Calculated properties

DFT (PBE) run on Ag5CuSn2 [Pm, monoclinic] finished: density of electronic states g(E) within roughly 0.2 eV on either side of the Fermi level = 0.261 states/eV per atom
DFT (r2SCAN) run on V4CN3 [P3m1, trigonal], under an applied pressure of 3 GPa finished: density of electronic states g(E) within roughly 0.2 eV on either side of the Fermi level = 0.654 states/eV per atom
revPBE+D3(BJ) run on CsBaSb4 [Pm, monoclinic], +1% equibiaxial strain in (100), other strain components zero finished: density of electronic states g(E) within roughly 0.2 eV on either side of the Fermi level = 0.289 states/eV per atom, strain energy per atom = 1.168 meV atom⁻¹, mean in-plane stress (negative in compression) = 0.473 GPa
revTPSS run on HfZrW2Nb2 [Imm2, orthorhombic] finished: density of electronic states g(E) within roughly 0.2 eV on either side of the Fermi level = 0.902 states/eV per atom
DFT (PBEsol) run on VS2, two-dimensional crystal finished: density of electronic states g(E) within roughly 0.2 eV on either side of the Fermi level = 0.774 states/eV per atom
DFT (PBEsol) run on MgAl [Fd-3m] (remark: doubtful) finished: density of electronic states g(E) within roughly 0.2 eV on either side of the Fermi level = 0.422 states/eV per atom
DFT (PBEsol) run on PtSi [Pm-3m], at 12 GPa finished: density of electronic states g(E) within roughly 0.2 eV on either side of the Fermi level = 0.300 states/eV per atom, average electron speed at the Fermi level = 10.82 10⁵ m/s, enthalpy difference with respect to the Pnma structure = 394.8 meV atom⁻¹
AM05 run on Mg3Cu3As4 [P-43m, cubic] finished: density of electronic states g(E) within roughly 0.2 eV on either side of the Fermi level = 0.479 states/eV per atom
DFT (r2SCAN) run on body-centered cubic Nb, under an applied pressure of 8 GPa finished: density of electronic states g(E) within roughly 0.2 eV on either side of the Fermi level = 1.386 states/eV per atom, average electron speed at the Fermi level = 6.110 10⁵ m/s
rev-vdW-DF2 run on PdRuCo8 [P2/m, monoclinic], -1% isotropic strain within the (010) plane finished: density of electronic states g(E) within roughly 0.2 eV on either side of the Fermi level = 1.333 states/eV per atom, DOS spin polarization near EF = -34.96 %, largest single-site spin moment (m_max) = 1.670 Bohr magnetons
DFT (PBEsol) run on CdAl2CSi [P3m1, trigonal], under an applied pressure of 3 GPa (remark: doubtful) finished: density of electronic states g(E) within roughly 0.2 eV on either side of the Fermi level = 0.342 states/eV per atom
DFT (PBE) run on TiGa8 [I4/mmm, tetragonal] finished: density of electronic states g(E) within roughly 0.2 eV on either side of the Fermi level = 0.660 states/eV per atom
LDA (VWN) run on W3Ti [R-3m, rhombohedral] finished: density of electronic states g(E) within roughly 0.2 eV on either side of the Fermi level = 0.839 states/eV per atom, average electron speed at the Fermi level = 5.008 10⁵ m/s
DFT (PBEsol) run on MoTeSe, two-dimensional crystal (remark: doubtful) finished: density of electronic states g(E) within roughly 0.2 eV on either side of the Fermi level = 0.341 states/eV per atom
AM05 run on ThPd2Si2 [I4/mmm, tetragonal], +0.8% isotropic strain within the (001) plane finished: density of electronic states g(E) within roughly 0.2 eV on either side of the Fermi level = 0.441 states/eV per atom, strain energy per atom = 1.513 meV atom⁻¹, mean in-plane stress (negative in compression) = 1.628 GPa
LAK run on SnPtTe4 [P2/m, monoclinic] finished: density of electronic states g(E) within roughly 0.2 eV on either side of the Fermi level = 0.308 states/eV per atom
DFT (PBE) run on RuSi2 [Fm-3m, cubic] finished: density of electronic states g(E) within roughly 0.2 eV on either side of the Fermi level = 0.772 states/eV per atom, average electron speed at the Fermi level = 5.398 10⁵ m/s
DFT (PBEsol) run on TaMoC2 [P4/mmm, tetragonal] finished: density of electronic states g(E) within roughly 0.2 eV on either side of the Fermi level = 0.448 states/eV per atom, average electron speed at the Fermi level = 7.041 10⁵ m/s, G_Hill = 214.7 GPa, E_VRH = 535.0 GPa, C11 = 630.4 GPa, C12 = 307.3 GPa
DFT (PBE) run on PdIn [Pm-3m, cubic], under an applied pressure of 2.5 GPa finished: density of electronic states g(E) within roughly 0.2 eV on either side of the Fermi level = 0.378 states/eV per atom, average electron speed at the Fermi level = 9.787 10⁵ m/s
DFT (LDA) run on ZrVSi2 [Pmmm] finished: density of electronic states g(E) within roughly 0.2 eV on either side of the Fermi level = 0.731 states/eV per atom, average electron speed at the Fermi level = 3.743 10⁵ m/s
DFT (PBEsol) run on Nb2Ru3Co3 [P-4m2], +1% uniaxial strain along [100] finished: density of electronic states g(E) within roughly 0.2 eV on either side of the Fermi level = 1.066 states/eV per atom, strain energy per atom = 0.663 meV atom⁻¹, σ_uniaxial (tensile > 0) = 2.007 GPa
DFT (PBE) run on Li2Ag3 [I4/mmm, tetragonal] (remark: doubtful: the k-mesh, or the interpolation on it, may be too coarse) finished: density of electronic states g(E) within roughly 0.2 eV on either side of the Fermi level = 0.286 states/eV per atom
DFT (PBEsol) run on TiNbO4 [P-4m2, tetragonal], in the ScNbO4 lattice finished: density of electronic states g(E) within roughly 0.2 eV on either side of the Fermi level = 0.684 states/eV per atom, DOS spin polarization near EF = 85.00 %, largest single-site spin moment (m_max) = 0.474 Bohr magnetons
r2SCAN+rVV10 run on TaPdGe [P4/nmm, tetragonal] finished: density of electronic states g(E) within roughly 0.2 eV on either side of the Fermi level = 0.619 states/eV per atom
DFT (LDA) run on VPtNi [Imm2, orthorhombic] finished: density of electronic states g(E) within roughly 0.2 eV on either side of the Fermi level = 0.789 states/eV per atom, average electron speed at the Fermi level = 3.635 10⁵ m/s
DFT (r2SCAN) run on Co2Pt2SiGe [P-6m2, hexagonal] finished: density of electronic states g(E) within roughly 0.2 eV on either side of the Fermi level = 0.321 states/eV per atom, DOS spin polarization near EF = -19.83 %, largest single-site spin moment (m_max) = 1.599 Bohr magnetons
DFT (PBEsol) run on Pt3IrAl4 [R3, rhombohedral], -1% uniaxial strain parallel to [0001] finished: density of electronic states g(E) within roughly 0.2 eV on either side of the Fermi level = 0.442 states/eV per atom, strain energy per atom = 0.876 meV atom⁻¹, σ_uniaxial (tensile > 0) = -1.994 GPa
DFT (r2SCAN) run on rock-salt TiN finished: density of electronic states g(E) within roughly 0.2 eV on either side of the Fermi level = 0.413 states/eV per atom, average electron speed at the Fermi level = 7.238 10⁵ m/s
DFT (PBE) run on HfPtSi2 [Pmn2_1, orthorhombic] finished: density of electronic states g(E) within roughly 0.2 eV on either side of the Fermi level = 0.289 states/eV per atom
DFT (PBEsol) run on Zr2TiN3 [Immm] finished: density of electronic states g(E) within roughly 0.2 eV on either side of the Fermi level = 0.391 states/eV per atom
DFT (PBEsol) run on CuMgO2 [P-6m2, hexagonal] finished: density of electronic states g(E) within roughly 0.2 eV on either side of the Fermi level = 0.430 states/eV per atom, average electron speed at the Fermi level = 3.076 10⁵ m/s
DFT (PBE) run on ZrTi3Si4 [Pm, monoclinic], under an applied pressure of 8 GPa finished: density of electronic states g(E) within roughly 0.2 eV on either side of the Fermi level = 0.294 states/eV per atom